Calculated properties

We ran r2SCAN+rVV10 on a substrate-free HfO₂ film with a thickness of 12 cation layers, cut parallel to the (101) plane of the polar Pca21 crystal (polarization along c, 1 F⁻ adsorbed on the positive surface and 1 O replaced by F on the negative surface per 36 Å² cell) (remark: not checked against measurements) and found that its separation of cation layers 7 and 8 (layer 1 at the face with positive polarization charge) is 1.809 Å, its separation of cation layers 8 and 9 (layer 1 at the face with positive polarization charge) is 1.824 Å, its separation of cation layers 9 and 10 (layer 1 at the face with positive polarization charge) is 1.784 Å, its separation of cation layers 10 and 11 (layer 1 at the face with positive polarization charge) is 1.918 Å and its separation of cation layers 11 and 12 (layer 1 at the face with positive polarization charge) is 1.639 Å. When H_i in the interfacial region of Si₃N₄ on Si(001) (1.0 Å deep in the Si from interface 1, bonds to 1 N at charge +1 vs. 1 Si at charge -1) is calculated with hybrid DFT (HSE06) (remark: one site in one model; this method missed its lab check), the isotropic part of the 29Si hyperfine tensor at the atom with the largest spin, charge state 0 is -221.6 MHz.